At the HSE06+D3(BJ) level, BiSb3SeTe5 (space group Pm) shows an E_f of -0.2 eV per atom. At the GGA-PBEsol level, Ag2MnSnSe4 (space group I-42m, No. 121) (using the Ag2CdSnSe4 cell parameters) (remark: without LO-TO splitting) shows a maximum zone-center phonon frequency (no LO-TO splitting) of 204 cm-1. At the DFT-LDA level, Zr2Ir (space group I4/mcm, No. 140) shows a density of electronic states g(E) within roughly 0.2 eV on either side of the Fermi level of 1.198 states/eV per atom. According to GGA-PBEsol, MoP2 (molybdenum diphosphide) (space group C2/m, No. 12) (remark: without LO-TO splitting) has a maximum zone-center phonon frequency (no LO-TO splitting) of 478 cm-1.